{"compound": "spinel MnFe2O4", "system": "start: r²SCAN+U", "method": "spin-polarised G0W0@r2SCAN+U", "E(lowest empty d) − E_CBM (G0W0, r2SCAN+U starting point) [eV]": 0.00}